Simulation summary

crystal  system  functional  remark  result
one Re atom on suspended single-layer 1H-WSe2 with two vertically aligned Se vacancies, one per face  -  RPBE on r²SCAN+rVV10 geometries  the same calculation in r2SCAN+rVV10 missed its lab check; a second code binds it more weakly  binding energy at the most stable site, relative to the free atom (positive = bound) 3.50 eV; ΔE_TS for atom permeation, referenced to the gas-phase atom -2.08 eV
reaction Al(N(CH3)2)(C2H5)2* → Al(N(CH3)2)(C2H5)* + C2H5* on Al-terminated Al3Ti(110)  -  harmonic transition-state theory on optB88-vdW//rev-vdW-DF2  the same calculation in rev-vdW-DF2 missed its lab check on barriers; the saddle is mainly another motion than the bond's breaking  log10 k_f(200 °C) in s⁻¹ 9.3; log10 k_f(300 °C) in s⁻¹ 9.7; log10 k_f(400 °C) in s⁻¹ 10.0; log10 of the reverse rate coefficient in s⁻¹ per surface site at 300 °C, for unit coverages of the reacting species 7.7; log10 of the probability of reaction per surface impingement from the gas at 300 °C 0.0
the gas-phase dissociative electron attachment e⁻ + NHBr2 → NBr2⁻ (as loosely held pieces) + H  -  CCSD(T)//ωB97X-D3(BJ)  not checked against measurements  0 K thermochemical threshold energy 1.20 eV
amorphous SiO2 with 4.1 OH per nm²  reaction O-H* + Ru(PhEt)(Et-chd) → O-Ru(PhEt)(Et-chd·H)* (Ru(PhEt)(Et-chd) = (1-ethyl-1,4-cyclohexadiene)(ethylbenzene)ruthenium) at a full inhibitor layer of (dimethylamino)trimethylsilane (bound by SiMe3(NMe2) + H* → SiC3H9* + C2H7N; 2.8 per nm²), 1.45 nm² cell  optB88-vdW//r²SCAN+rVV10  not checked against measurements; a higher saddle may lie on the way; a spectator ligand has slipped on or left its metal; an unconfirmed saddle; crowded by its periodic images; one patch of a glass that a learned potential made; the slab has a lower form  ΔE‡ (from the adsorbed state) 3.67 eV
interfacial Cl at coincident Ir(111)/w-AlN(000-1) (N-terminated)  most stable site, one solute atom per 0.77 nm², matched at 4:3 surface cells, rotated by 30°, AlN strained by 1% and 1%  r2SCAN  an idealized interface, with no sites tried inside the AlN  shortest Cl-Ir distance from the solute 2.32 Å; shortest Cl-N distance from the solute 2.65 Å; shortest Cl-Al distance from the solute 2.67 Å; Cl solute charge from Bader analysis -0.40 e; Voronoi polyhedral volume of the Cl solute atom 16.8 Å3
elementary step *SiH2I → *SiHI + *H on the Ni/Si-terminated (010) facet of NiSi in the cell setting with b < a < c  -  rev-vdW-DF2  not checked against measurements  ΔE_rxn (species adsorbed separately) -0.69 eV
monoclinic (P21/c) ZrO2 with Sc on 3.12% of the cation sites and V on 3.12% of the cation sites  stress-free, one quasi-random Zr30ScVO64 cell  r²SCAN+rVV10  -  direction-averaged clamped-strain static permittivity 20.9; smallest principal component of the clamped static dielectric tensor 16.6; intermediate principal clamped static permittivity ε^S 22.0; ε_max^S (static, largest principal value) 24.0
tungsten substituted for silicon at the (011) twin boundary in C54-structured TiSi2  one solute atom per 1.13 nm², with a the shortest axis and c the longest  RPBE  not checked against measurements  solute binding energy at the most stable site relative to a substitutional site in bulk TiSi2, negative if bound -0.32 eV